First-principles data

According to r2SCAN, the (20-21) face of hexagonal Yb4Mg3H14 (space group #189) (terminated by 4 H (out of 5 H), with H beneath, from the bulk band edges) has an electron affinity of 2.50 eV.
According to r²SCAN with HSE06 band edges, F incorporated on the O sublattice (F_O) in tetragonal ZrSiO4 (space group #141) has an emission width at 300 K (hole capture at charge 0) of 0.66 eV.
According to r2SCAN, Si incorporated on the In sublattice adjacent to the In vacancy (Si_In–V_In) in bixbyite In2O3 (space group #206) (remark: the host may rearrange around Si_In–v_In(+2); the host may rearrange around Si_In–v_In(+1)) has a transition level above valence band (+2/+1) of 0.04 eV.
At the RPA+ on r²SCAN's orbitals level, V_O-mediated S_O diffusion in La2O3 (hexagonal, doubly positive) (remark: this method missed its lab check) shows a migration barrier (within the (0 0 1) plane) of 1.76 eV.
According to r²SCAN+U+rVV10, the (110) face of monoclinic RbCrI3 (space group #15) (RbI-terminated, with Rb beneath, from the bulk band edges) has an ionization potential of 4.60 eV.
According to r2SCAN, an isolated Ge impurity in NiAs-type AuSn (remark: it replaces Sn; with a chemical potential of -0.26 eV for the replaced atom) has a heat of solution from its element of 0.34 eV.
At the r²SCAN with HSE06 band edges level, F incorporated on the S sublattice (F_S) in monoclinic Ag2B2SeS3 (space group #5) (multiplicity 4, Wyckoff letter c, fractional position 0.26, 0.22, 0.35) shows a transition level above valence band (+1/0) of 1.49 eV, a transition level below conduction band (+1/0) of 1.26 eV, a transition level above valence band (0/-1) of 2.35 eV and a transition level below conduction band (0/-1) of 0.39 eV.
At the r²SCAN+rVV10 level, a self-trapped hole in CdZnTe2 (space group P3m1) (remark: no self-trapped carrier was found) shows a trapping energy of 0.00 eV.
At the HSE06 level, P vacancy in BeSnP2 (space group I-42d) shows a transition level above valence band (+1/0) of 0.75 eV, a transition level below conduction band (+1/0) of 0.89 eV, a transition level above valence band (0/-1) of 1.19 eV and a transition level below conduction band (0/-1) of 0.45 eV.
According to r2SCAN, the (10-1) surface of high-temperature V3O5 (space group C2/c) (ending in half a plane of O over O and V) has a work function of 4.66 eV.
At the r2SCAN level, the (11-22) face of hexagonal Zr5Sn3Se (space group #193) (Sn-terminated, with 2 Zr beneath) shows a work function of 3.96 eV.
According to r²SCAN with HSE06 band edges, F incorporated on the O sublattice (F_O) in monoclinic Ba(ClO3)2·H2O (space group #15) (Wyckoff 4e, x = 0, y = 0.8, z = 0.25) (remark: further charges may be stable) has a transition level above valence band (+1/0) of 2.80 eV, a transition level below conduction band (+1/0) of 4.30 eV, a transition level above valence band (0/-1) of 3.68 eV and a transition level below conduction band (0/-1) of 3.42 eV.